Simulation summary

formula; symmetry; system; method; remark; result; experiment
TiTaMn2; P4/mmm; -; r2SCAN; -; "Ti 3d PDOS per atom integrated over occupied states 2.9; E_F-referenced center of mass of the occupied Ti 3d partial DOS -1.74 eV; Ta 5d PDOS per atom integrated over occupied states 4.1; E_F-referenced center of mass of the occupied Ta 5d partial DOS -2.46 eV; Mn 3d PDOS per atom integrated over occupied states 6.0; E_F-referenced center of mass of the occupied Mn 3d partial DOS -1.54 eV"; -
cubic Sc1 W4 Y1; F4̄3m, #216; -; r2SCAN; -; "ε_2^inter(3 eV) 14; ε_2^inter(5 eV) 9.0"; -
cubic calcium gallium germanium garnet; Ia3̄d, #230; -; r2SCAN shifted to the HSE06 gap; -; "long-wavelength limit of the optical refractive index n_∞ 1.82; electronic contribution to the dielectric constant 3.30; real part of the complex refractive index at 589 nm 1.84; Abbe number (ν_d) 51; energy at which direct absorption first reaches 1 per micrometre 5.26 eV; computed onset–gap separation (E_onset − E_gap) 0.14 eV"; refractive index 1.846 (at 589 nm)
C9H10ClCuNO3P; P-1; -; r2SCAN+rVV10; -; "avg. Bader charge (N) -1.40 e; avg. Bader charge (H) 0.15 e; avg. Bader charge (Cu) 0.63 e; avg. Bader charge (C) 0.24 e; avg. Bader charge (P) 1.37 e; avg. Bader charge (O) -1.19 e"; -
Ca2NiSbO6; P21/m; 121Sb Mössbauer spectrum; r2SCAN; -; "δ(Sb) relative to InSb 8.10 mm/s; electric quadrupole interaction parameter eQV_zz for antimony -4.45 mm/s; electric field gradient V_zz at Sb 10.1 ×10²¹ V/m²; asymmetry parameter η of the Sb EFG tensor 0.85"; -
orthorhombic SRO; Cmcm, #63; -; r2SCAN; -; "magnitude of the Ru quadrupole coupling constant 139 MHz; position of the highest-frequency peak in the ruthenium NQR spectrum 41.7 MHz"; -
orthorhombic P2 S7 Zr1; Fddd, #70; -; r2SCAN+rVV10; -; incompressibility 20 GPa; -
MgHgSeS; R3m; -; r2SCAN+rVV10; -; electron effective mass 0.11 m0; -
hexagonal Ga2 Ni3 Tm1; P6/mmm, #191; -; r2SCAN; -; "average QTAIM atomic volume of Tm 15.3 Å3; average QTAIM atomic volume of Ni 14.0 Å3; average QTAIM atomic volume of Ga 14.5 Å3"; -
orthorhombic Li1 Mo1 O8 Sb2; Cmmm, #65; -; HSE06; -; max abs(m) in Mo atomic spheres 0.49 μ_B; -
rhombohedral Cs1 Li6 O6 Ta1; R3̄m, #166; -; HSE06; -; computed bandgap energy 5.99 eV; -
SrInGaF6; P312; -; r2SCAN; elastically unstable; "single-crystal elastic constant C11 58.6 GPa; single-crystal elastic constant C12 59.9 GPa; single-crystal elastic constant C13 19.7 GPa; single-crystal elastic constant C33 21.1 GPa; single-crystal elastic constant C44 7.4 GPa; single-crystal elastic constant C15 2.5 GPa"; -
LaGaSn; P3m1; -; r2SCAN; metallic, and in good metals electrons carry most of the heat; "bulk-to-shear modulus ratio 1.51; longitudinal elastic wave velocity (v_l) 4.15 km s⁻¹; transverse acoustic velocity 2.46 km s⁻¹; average acoustic velocity 2.73 km s⁻¹; θ_Debye 270 K; minimum lattice thermal conductivity κ_min 0.56 W m-1 K-1"; -
La8Au2Al; Imm2; -; r2SCAN; -; "plasma energy 1.82 eV; rms Fermi velocity ⟨v_F²⟩^(1/2) 2.07 ×10⁵ m/s; ρλ 33.1 ×10⁻¹⁶ Ω m²; smallest intraband plasma frequency 1.74 eV; maximum plasma energy ħω_p 1.90 eV; ρλ product along the best axis 30.4 ×10⁻¹⁶ Ω m²"; -
orthorhombic Fe1 Mo1 Zr1; Amm2, #38; -; r2SCAN; -; "plasma energy 1.94 eV; rms Fermi velocity ⟨v_F²⟩^(1/2) 1.78 ×10⁵ m/s; ρλ 25.5 ×10⁻¹⁶ Ω m²; smallest intraband plasma frequency 1.46 eV; maximum plasma energy ħω_p 2.47 eV; ρλ product along the best axis 16.0 ×10⁻¹⁶ Ω m²"; -
cubic Fe4 Hf1 Mg1; F4̄3m, #216; -; r2SCAN; -; "ε_2^inter(0.5 eV) 68; ε_2^inter(0.75 eV) 78; ε_2^inter(1 eV) 43; ε_2^inter(1.25 eV) 35; ε_2^inter(1.5 eV) 29; ε_2^inter(2 eV) 20"; -
rhombohedral Mg1 Rh4 Ti3; R3̄m, #166; -; r2SCAN; -; "plasma energy 3.64 eV; rms Fermi velocity ⟨v_F²⟩^(1/2) 2.59 ×10⁵ m/s; ρλ 10.4 ×10⁻¹⁶ Ω m²; smallest intraband plasma frequency 3.44 eV; maximum plasma energy ħω_p 3.73 eV; ρλ product along the best axis 10.0 ×10⁻¹⁶ Ω m²"; -
UIrPt4; F-43m; -; r2SCAN; -; average volume per atom 17.2 A^3/atom; -
triclinic B2 Ca2 Mn1 O6; P1̄, #2; -; r2SCAN+U; -; formation energy per atom -2.91 eV atom⁻¹; -
Co2Mn3Ti(PO4)6; P1; -; r2SCAN+U; -; electron effective mass 1.30 m0; -
CsCeCr2O8; C2/m; -; r2SCAN+U; -; magnetic moment on the cerium atom 0.95 μ_B; -
trigonal F6 Ir1 La1; P3̄1c, #163; -; r2SCAN; -; "F 2p PDOS per atom integrated over occupied states 5.5; VBM-referenced center of mass of the occupied F 2p partial DOS -5.04 eV"; -
monoclinic La1 Mg3 Si2; C2/m, #12; -; r2SCAN; -; "La 5d PDOS per atom integrated over occupied states 2.4; E_F-referenced center of mass of the occupied La 5d partial DOS -2.37 eV; La 4f PDOS per atom integrated over occupied states 0.2; E_F-referenced center of mass of the occupied La 4f partial DOS -1.52 eV; Si 3p PDOS per atom integrated over occupied states 3.9; E_F-referenced center of mass of the occupied Si 3p partial DOS -2.53 eV"; -
orthorhombic Pd1 S1 Sn1; Pca2₁, #29; -; r2SCAN shifted to the HSE06 gap; -; "refractive index n along [100] at λ = 589 nm 4.85; index of refraction for b-polarized light (589 nm) 5.31; refractive index along the c axis at 589 nm 4.82"; -